Computed values

the reaction Ru(PhEt)* + O* → Ru(cyclo[C(CHCH3)CHCHCHCHCH])* + OH* on Ru(0001), PhEt: ethylbenzene; harmonic transition-state theory on r2SCAN+rVV10//rev-vdW-DF2 (remark: the same calculation in rev-vdW-DF2 missed its lab check on barriers; an adsorbate's ring lies on the surface, and has nearly left its metal; the barrier may be too low, as DFT didn't follow the whole path); log10 of the backward rate constant in s⁻¹ (300 °C, per site at unit coverages): 0.6
dissociation of adsorbed N$_{2}$O into adsorbed NO and N on C$_{6}$H$_{6}$-precovered Mo(110) (1.7 C$_{6}$H$_{6}$ per nm²), 1.75 nm² of surface per periodic cell; harmonic transition-state theory on RPBE//rev-vdW-DF2 (remark: the barrier may be too high, as the path starts above the reactants' lowest state; the layer rearranges into a higher form than its reference, and a lower one may exist; a lower path, on which other bonds change too, may exist); log10 of the backward rate constant in s⁻¹ (300 °C, per site at unit coverages): -10.6; log10 of the reaction probability per collision from the gas (300 °C, if the layer doesn't block it): 0.0
reaction HI* → H* + I* on Ir(111) precovered with 1.9 (Cp) per nm², 1.61 nm² of surface per periodic cell; harmonic transition-state theory on RPBE//rev-vdW-DF2 (remark: the layer has a lower arrangement that the search missed; counts from the reactant's rearranged layer; the top may be too high, as its layer is in a higher form than the reactant's; the saddle is mainly another motion than the bond's breaking); log10 of the backward rate constant in s⁻¹ (300 °C, per site at unit coverages): -1.3
reaction RhCp(CO)2* + O* → Rh(CO)2* + cyclo[CH(O)CHCHCHCH]* on Rh(111); harmonic transition-state theory on r2SCAN+rVV10//rev-vdW-DF2 (remark: the same calculation in rev-vdW-DF2 missed its lab check on barriers; a ligand is bound by another atom than usual; only an estimate, as no saddle converged; the slab's lower magnetic state isn't used); log10 of the backward rate constant in s⁻¹ (300 °C, per site at unit coverages): -1.8
Cp abstraction from adsorbed AlH2Cp, giving adsorbed AlH$_{2}$ and adsorbed Cp, on Al/Ru-terminated RuAl(110); harmonic transition-state theory on RPBE//rev-vdW-DF2 (remark: only an estimate, as no saddle converged; further bonds break past the saddle); log10 of the backward rate constant in s⁻¹ (300 °C, per site at unit coverages): 7.7; log10 of the reaction probability per collision from the gas (300 °C): 0.0
AlH(CH$_{3}$)$_{2}$(ads) → AlH(CH$_{3}$)(ads) + CH$_{3}$(ads) on Al-terminated CuAl$_{2}$(001) (θ phase) precovered with 2.2×10¹⁴ dmap per cm², 1.83 nm² cell, dmap: 1-dimethylamino-2-propoxide; harmonic transition-state theory on r2SCAN+rVV10//rev-vdW-DF2 (remark: the same calculation in rev-vdW-DF2 missed its lab check on clean surfaces' barriers; the surface itself rearranges; the layer rearranges into a higher form than its reference, and a lower one may exist); log10 of the backward rate constant in s⁻¹ (300 °C, per site at unit coverages): 4.9; log10 of the reaction probability per collision from the gas (300 °C, if the layer doesn't block it): -0.2